First-principles data

Formula & Space group & Method & Result \\
\hline
trigonal CaOS₂Zn₂ & P3m1, no. 156 & r²SCAN & net magnetic moment μ 0.0 μ_B/atom \\
tetragonal BiIn₃Te₄ & I4/mmm, no. 139 & r²SCAN+rVV10 & ΔEf -0.3 eV atom⁻¹ \\